Calculated properties

According to harmonic transition-state theory on optB88-vdW//rev-vdW-DF2, the surface reaction RhH(CO)4_ads → Rh(CO)4_ads + H_ads on Rh(111) with 6.0 × 10¹⁴ cm⁻² of preadsorbed NH (A = 1.01 nm²) (remark: the same calculation in rev-vdW-DF2 missed its lab check on clean surfaces' barriers; a bond is so stretched that an adsorbate may be little more than its pieces; the layer rearranges into a higher form than its reference, and a lower one may exist; an adsorbed state may be short-lived; it may split as it lands; may be too fast, as any rise to the separated fragments isn't counted) has a log₁₀ of the forward rate constant kf (s⁻¹) at 200 °C of 13.0, a log₁₀ of the forward rate constant kf (s⁻¹) at 300 °C of 13.1 and a log₁₀ of the forward rate constant kf (s⁻¹) at 400 °C of 13.1. At the ωB97M-V//ωB97X-D3(BJ) level, the reactant complex of the gas-phase ligand exchange MoHCp(CO)3 + Al(CH3)3 → Mo(CH3)Cp(CO)3 + AlH(CH3)2 (singlet) (remark: not checked against measurements) shows a 298 K enthalpy referenced to the isolated reactants of -38.8 kJ mol⁻¹. According to DFT-HSE06, the (N_O–H_i) defect complex in polar orthorhombic HfO2 (space group No. 29) (S = 1/2 center of charge -1 and roughly C1 symmetry, on the O site coordinated by 3 Hf at 2.10 Å on average) (remark: this charge is never the stable one; the electron may be partly the host's own) has a net unpaired spin on all hydrogen atoms combined of 0.01 electrons, a net unpaired spin on all hafnium atoms combined of 0.64 electrons, a net unpaired spin on all nitrogen atoms combined of 0.00 electrons and a net unpaired spin on all oxygen atoms combined of 0.35 electrons. At the LAK with a full core hole on r²SCAN geometries level, the O atom (of those within 4 Å) whose 1s level changes most at an O vacancy (charge +2) in amorphous Ga2O3 (remark: such values missed their lab check; a learned potential made the glass; some sites aren't minima in HSE06; some sites include a lasting rearrangement of the glass) shows a site-averaged O K-edge onset shift ΔE_onset (39 sites, relative to the same atom in the defect-free cell) of -0.04 eV, a chemical shift of the O K absorption edge onset relative to the same atom with no defect (bottom of the range over 39 sites) of -2.58 eV, a chemical shift of the O K absorption edge onset relative to the same atom with no defect (top of the range over 39 sites) of 0.95 eV, an O K-edge onset shift std. dev. (1σ, 39 sites) of 0.62 eV, an average defect-induced shift in the absorption onset of the O K edge, same atom with and without the defect, for the 34 absorbing sites bonded to 3 Ga of 0.09 eV and an average defect-induced shift in the absorption onset of the O K edge, same atom with and without the defect, for the 3 absorbing sites bonded to 4 Ga of -0.45 eV. According to DFT-HSE06, the O_S defect in zinc blende ZnS has a sole stable charge state of 0.00 e. At the ωB97M-V//r²SCAN+rVV10 level, the reaction Zr(dmae)3* + F* → Zr vacancy + ZrF(dmae)3(g) (dmae = 2-dimethylaminoethoxide) at a top Zr atom (originally bonded to 6 F; already out on the surface, 6.4 Å from its lattice site) on fluorinated (-111) facet of m-ZrO2 carrying 18.0 F per square nanometre (rebuilt surface structure, A_cell = 1.33 nm²) (remark: not checked against measurements; crowded by its periodic images; includes a rearrangement of the surface; the surface has many rebuilt forms, and lower ones may exist; the surface is metastable, as it has a lower form) shows an E_des(etch product) of 4.53 eV. According to DFT-HSE06, the W_i defect in stibnite Sb2S3 (remark: a lower state may be missing; spin-orbit coupling matters here, and is left out; less sure for a partly filled d or f shell; a charge may not be stable; this method missed its lab check) has a (2-/4-) charge transition level above the VBM of 1.56 eV and a (2-/4-) charge transition level below the CBM of 0.28 eV. According to r²SCAN ΔSCF on r²SCAN+rVV10 geometries, a surface Zr atom (bonded to 6 O, and to N of the adsorbate; 1.4 Å below the adsorbate-free surface's top heavy atom) beside intact adsorbed NF3 on bare monoclinic ZrO2(-111) (coverage 0.75 per nm²) (remark: its lab check passed, but had no case like this; its calibration, in a metal, may not carry over; at best metastable, as a reacted form is lower; less sure for a transition metal in a compound) has a Zr 3d5/2 core ionization energy (relative to the vacuum level of the surface with no adsorbate, calibrated using one experimental peak) of 186.77 eV.